DFT results

[RPBE on r2SCAN geometries] IrO2 (P42/mnm), dissolved Au, rich limits set by the pure elements or spontaneous vacancies, ignoring other compounds (remark: the same calculation in r2SCAN missed its lab check; this route is in doubt): Q (V_Ir mechanism, equilibrium, Ir-rich, from the most stable site) = 5.98 eV, equilibrium E_a for Ir-vacancy-assisted diffusion from the ground-state site, O-rich = 4.15 eV